First-principles data

crystal  space group  case  method  remark  result  experiment
Zn5S2Se2Te  #44  -  DFT (PBEsol)  -  conduction-band effective mass 0.11 mₑ  -
WPd3  #139  under 2.5 GPa pressure  r2SCAN meta-GGA  -  lattice parameter a 3.836 Å; unit cell dimension c 7.951 Å; ρ 14.28 g cm⁻³; mean nearest-neighbour (NN) spacing 2.712 Å; shortest bond length from W to its first coordination sphere 2.712 Å; maximum first-shell bond length around tungsten 2.762 Å  -
4Hb-tantalum disulfide  -  +1% biaxial strain parallel to (0001), zero out-of-plane strain  r2SCAN+D3(BJ)  -  lowest optical-branch frequency at the BZ center (negative for an imaginary mode) 18.86 cm^-1  -
BeNa2SnS4  I-4  -  DFT (PBEsol)  -  lowest optical-branch frequency at the BZ center (negative for an imaginary mode) 85.84 cm^-1; average high-frequency dielectric constant 5.031; orientationally averaged refractive index in the long-wavelength limit 2.243; Δn (ne − no) 0.017  -
Y3GaInN5  #44  -  r2SCAN meta-GGA  doubtful  average high-frequency dielectric constant 9.191; orientationally averaged refractive index in the long-wavelength limit 3.032  -
Sr2ZnCd3Sn2Si2  #5  -  DFT (PBEsol)  -  E_form -0.28 eV atom⁻¹  -
InSnBi  #216  -  r2SCAN meta-GGA  -  computed band-gap energy 0.00 eV  -
Fe2Ni2Al  #166  -  HSE06 hybrid DFT  -  magnetization M 1.52 μB/atom  -
ZrTaC  #11  -  optB88-vdW  -  computed band-gap energy 0.00 eV  -
Mg2Zn3Al  R-3m  -0.8% biaxial strain in the (0001) plane  PET-OMAD-S (machine-learned potential)  -  mean atomic volume 16.4 Å^3/atom  -
LaYGaIn  #216  -  PBEsol+SOC  -  N(E) within ~0.2 eV of EF 0.524 states/eV per atom; average vF 4.172 10⁵ m/s  -
SrCa3Te2S2  #65  -  DFT (PBEsol)  -  conduction-band effective mass 0.33 mₑ  -
8H-zinc sulfide  -  (10-10) in-plane biaxial strain of -1.2%  r2SCAN+D3(BJ)  -  computed band-gap energy 2.82 eV  unstrained ZnS (8H, P63mc): band gap 3.83 eV
Ag4Al  #12  -  DFT-LDA  -  computed band-gap energy 0.00 eV  -
ordered CdS0.8Te0.2  #160  -  Stillinger-Weber (force field)  -  bulk elastic modulus 58 GPa  -
In5Ga2P3Sb4  #160  -  PET-MAD-S 1.6 (machine-learned potential)  metallic, and in good metals electrons carry most of the heat; the lattice part leaves out scattering by electrons, so may be too high  lowest optical-branch frequency at the BZ center (negative for an imaginary mode) 23.65 cm^-1; mean κ_lat (T = 300 K) 5.492 W/mK; κL perpendicular to c at 300 K 5.747 W/mK; c-axis component of the lattice thermal conductivity tensor at 300 K 4.984 W/mK; κl,avg (300 K, no isotope scattering) 5.512 W/mK  -
CaAuCuSi2  #119  -  DFT (PBEsol)  -  bulk elastic modulus 105 GPa  -
Pb3SnS4  #123  -  HSE06 hybrid DFT  -  mean atomic volume 26.1 Å^3/atom  -
Si3Ge2Sn  #119  -  HSE06 hybrid DFT  -  computed direct band gap 0.791 eV  -
CaSb2ZrO6  #146  -  r2SCAN meta-GGA  doubtful  elastic constant C13 35.38 GPa; elastic constant C33 66.01 GPa; elastic constant C44 17.22 GPa; ν_VRH 0.336; longitudinal wave speed cL in a polycrystal 4.535 km/s; S-wave velocity of the polycrystalline material 2.255 km/s  -
rhombohedral lanthanum gallate  -  -  r2SCAN meta-GGA  -  lowest optical-branch frequency at the BZ center (negative for an imaginary mode) 36.37 cm^-1; average high-frequency dielectric constant 4.647; orientationally averaged refractive index in the long-wavelength limit 2.156; Δn (ne − no) -0.052  -
Pb6SSe3Te2  #12  -  r2SCAN meta-GGA  -  mean atomic volume 30.8 Å^3/atom  -
Hf2ZrIr6Pt3  C2/m  +1.5% biaxial strain in the (001) plane, other dimensions held  r2SCAN meta-GGA  -  lowest optical-branch frequency at the BZ center (negative for an imaginary mode) 83.65 cm^-1  -
SrMg2InZn  #107  -  PET-OMAD-S (machine-learned potential)  -  E_form -0.23 eV atom⁻¹  -